Simulation summary

When bis(diethylamino)silane adsorbed on a-SiO2 with an OH site density of 4.1 sites/nm² (lateral cell area: 1.45 nm²) is calculated with r2SCAN+rVV10 (remark: one patch of a glass that a learned potential made; the reference surface relaxed to a lower form; the slab has a lower form), the closest approach of the molecule's N to any surface H atom is 1.64 Å, the maximum Si-N bond elongation upon adsorption is 3 % and the net Bader charge on the adsorbed molecule is 0.12 e.